Within r2SCAN meta-GGA, nickel on the cobalt site in Co₈PdS₈ (space group I4/mmm) (1 in 16) is found to have a substitutional energy of -0.06 eV.
Within rVV10, iodine on the bromine site (site 1 of 2) in Tl₂PdFBr₃ (space group Amm2) (1 in 12) is found to have a substitutional energy of 0.30 eV.
Within r2SCAN+rVV10, Bi substituting for V in Rb2VAs2 (space group Ibam) (1 in 6) (remark: doubtful: it includes the strain energy of another functional's geometry) is found to have a substitutional energy of 1.40 eV.
Bismuth on the germanium site (site 2 of 3) in Nb₂W₂Ge₃Si₅ (space group Pmm2) (1 in 6) was studied in PET-OMAD-S (machine-learned potential), where its substitutional energy equals 2.44 eV.